DFT results

[DFT-HSE06] cubic diamond (carbon), B-vacancy complex, most favourable atomic arrangement for each defect charge: CTL (+1/0) referenced to the valence band edge, cell volume changed hydrostatically by -1.5% = 0.838 eV, CTL (+1/0) referenced to the valence band edge, cell volume changed hydrostatically by +1.5% = 0.842 eV, ε(+1/0) − E_VBM at +2% (001) biaxial strain, lowest-energy orientation = 0.524 eV, defect level E(+1/0) − Ev in the most stable orientation, uniaxially stressed along [110] to -1% strain = 0.761 eV, defect level E(+1/0) − Ev in the most stable orientation, uniaxially stressed along [110] to +1% strain = 0.721 eV
[r2SCAN+rVV10] tetragonal (P42/nmc) ZrO2 with uncompensated O vacancies on 3.12% of the O sites, clamping: polar-phase (001) plane at +2% biaxial strain, orientation: lowest in energy for this phase, cell: Zr32O62 (remark: the cell is held, and may deform if free; the atoms moved further after the cell was relaxed, which leaves some stress): effective polar vibrational mode frequency = 159 cm-1
[DFT-PBEsol] zinc-blende Si0.5Ge0.5 in F-43m, migration of the Ca interstitial, an ordered alloy, path: the lowest for long-range travel, charge +2 (remark: not checked against measurements): E_mig = 1.47 eV, activation volume for migration (positive when the barrier increases with pressure) = 4.6 Å^3, rate of change of the diffusion barrier with equibiaxial tensile strain in the (001) plane = -29 meV/%, minimum strain derivative of the migration barrier over orientations, uniaxial stress along [110] (tensile strain positive) = -65 meV/%, maximum strain derivative of the migration barrier over orientations, uniaxial stress along [110] (tensile strain positive) = 38 meV/%
[ωB97M-V/SMD//B3LYP-D4 with no outer waters] aqueous [Mg(HPO4)(H2O)5] complex, octahedral, singlet, ligand bound by 1 phosphoryl O, protonated at phosphoryl O; ligand, in any protonation state: phosphate: highest occupied MO energy = -9.587 eV, energy of the lowest unoccupied molecular orbital (which may be diffuse) = 0.489 eV, gas-to-solution transfer energy (continuum solvent model) = -345.0 kJ/mol, molecular dipole moment = 26.39 D
[PBEsol ΔSCF on r2SCAN+rVV10 geometries] bare, unpassivated (-111) surface of the monoclinic polymorph of ZrO2, Si atom (in C3H9Si; bonded to 3 C, and to O of the surface) of the adsorbed product of the step SiMe3(NMe2) → SiMe3* + NMe2*, coverage 0.75 × 10¹⁴ cm⁻² (remark: its lab check passed, but had no case like this; the product may have lower forms): Si 2p3/2 BE (vs. E_vac of the adsorbate-free surface, one-point calibration to experiment) = 105.85 eV
[RPBE] S substituting for Si at the coincidence interface of Si-terminated NiSi2(111) with Ti-terminated TiN(111), area per solute 0.88 nm², supercell with 7:12 surface cells, rotation angle 10.9°, in-plane strains in TiN of -2.8% and -2.8% (remark: the same calculation in r2SCAN missed its lab check; an idealized interface, with no sites tried inside the TiN; the conductor would break within itself first): free-surface minus interface segregation energy per solute atom (Rice-Wang, negative = embrittling), with the solute on the TiN fracture surface = -2.84 eV
[transition-state theory on r2SCAN+rVV10] amorphous HfO2 with 6.7 OH per 100 Å² of surface, reaction O-H* + Hf(MeCp)2Me(OMe) → O-Hf(MeCp)2Me* + MeOH (Hf(MeCp)2Me(OMe) = methoxo(methyl)bis(methylcyclopentadienyl)hafnium) at a full inhibitor layer of butylphosphonic acid (bound by BuPO3H2 + OH* → PC4H10O3* + H2O; 3.3 per nm²), less one molecule per cell,, 1.19 nm² surface unit cell, gas-phase pressure of 10 Pa (remark: not checked against measurements; a product has no bond to the surface, and might desorb; from a constrained structure, not a true saddle; one patch of a glass that a learned potential made; with estimated vibrations): log10 of the net rate per site in s⁻¹ at 150 °C, ignoring competing reactions = -3.3, log10 of the net rate per site in s⁻¹ at 250 °C, ignoring competing reactions = -3.4, log10 of the net rate per site in s⁻¹ at 350 °C, ignoring competing reactions = -3.5
[DFT-r2SCAN] corundum (aluminum oxide), P at the Al position, defect charge of 0 (remark: such values missed their lab check): initial-state O 1s core-level binding-energy shift relative to the perfect crystal, averaged over 3 atoms 1.7 Å from the defect center = 1.21 eV, initial-state O 1s core-level binding-energy shift relative to the perfect crystal, averaged over 3 atoms 2.4 Å from the defect center = -0.87 eV, initial-state O 1s core-level binding-energy shift relative to the perfect crystal, averaged over 3 atoms 3.1 Å from the defect center = 0.13 eV
[scalar-relativistic r2SCAN] two-atom system of uncharged Mn and Te in free space, most stable electronic state found: energy of the second-lowest electron configuration found relative to the lowest at r = 1.1 Å = 0.54 eV, energy of the second-lowest electron configuration found relative to the lowest at r = 1.2 Å = 0.47 eV, energy of the second-lowest electron configuration found relative to the lowest at r = 1.3 Å = 0.08 eV, energy of the second-lowest electron configuration found relative to the lowest at r = 1.4 Å = 0.49 eV, energy of the second-lowest electron configuration found relative to the lowest at r = 1.5 Å = 0.30 eV, energy of the second-lowest electron configuration found relative to the lowest at r = 1.6 Å = 0.49 eV
[rev-vdW-DF2 with HSE06 band edges] cubic ordered In0.75Al0.25As in P-43m, Hf at the In position, ordered alloy, chemical potentials referenced to the elemental phases (remark: not checked against measurements): formation energy with the Fermi level at midgap = -0.20 eV, q minimizing the formation energy E_f(q) at EF = Eg/2 above the VBM = 1 e
[PBEsol on r2SCAN+rVV10 geometries] La-substituted anatase TiO2 with 2 La on the Ti sublattice and 1 vacancy on the O sublattice per 16 f.u., minimum-energy configuration among those examined, symmetry P1, at zero applied stress, ideal anatase axes ordered a ≤ b (remark: not checked against measurements; the anatase cell is partly reconstructed; functionals give different space groups): mean Born effective charge Z*aa of O = -3.11 e, average Born effective charge of O along the b axis = -2.88 e, mean Z*cc(O) = -2.70 e
[transition-state theory on RPBE//r2SCAN+rVV10] α-cristobalite SiO2(101) at a surface fluorine density of 4.9 nm⁻², ligand transfer F* + SiCl4 → Cl* + SiFCl3, which hands Cl to a top Si atom (originally bonded to 3 O and 1 F), surface area of 1.63 nm² per cell (remark: r2SCAN+rVV10 missed its lab check on barriers): log10(rate/s⁻¹) per free site, from the gas at 1 Torr and 150 °C = -30.3, log10(rate/s⁻¹) per free site, from the gas at 1 Torr and 250 °C = -24.3, log10(rate/s⁻¹) per free site, from the gas at 1 Torr and 350 °C = -20.2
[harmonic transition-state theory on r2SCAN+rVV10//rev-vdW-DF2] decomposition of surface-bound Ru(CO) to Ru* and CO* on Al-terminated RuAl (100) (remark: the same calculation in rev-vdW-DF2 missed its lab check on barriers): log10 of the forward rate constant in s⁻¹ at 200 °C = -9.0, log10 of the forward rate constant in s⁻¹ at 300 °C = -5.4, log10 of the forward rate constant in s⁻¹ at 400 °C = -2.8, log10 of the reverse rate constant in s⁻¹ at 300 °C, per site at unit coverages = 7.3
[LAK on r2SCAN geometries] tetragonal SnO2 (P42/mnm) with 6.25% of the Sn atoms replaced by Nb (1.7×10²¹ cm⁻³), without spin-orbit coupling, periodic arrangement of neutral dopant atoms, undoped bulk r2SCAN cell dimensions (remark: not checked against measurements; dopant states pin the Fermi level, so the carrier count is an estimate): dopant-induced energy shift of the lowest level arising from conduction-band-edge splitting in the majority-spin channel = 0.201 eV, share of spectral weight held by the lowest level resulting from the splitting of the majority-spin CBM = 83 %, change in energy on doping of the second-lowest component of the split majority-spin conduction band edge = 0.457 eV, spectral weight of the second-lowest level into which the conduction band edge splits (majority spin) = 9 %
[DFT-HSE06] an O vacancy with added 2 H near the interface of amorphous Al2O3 on amorphous InGaZn4O7, 1.9 Å into the amorphous Al2O3 from interface 1 (remark: one site in one model; not checked against measurements): Eb relative to 2 free H atoms (positive if bound), at fixed charge q = 0 = 5.64 eV
[ωB97M-V//ωB97X-D3(BJ)] gas-phase dissociative electron attachment e⁻ + SH(NEtMe) → S(NEtMe)⁻ + H (remark: not checked against measurements): 0 K thermochemical limit for the reaction = 1.71 eV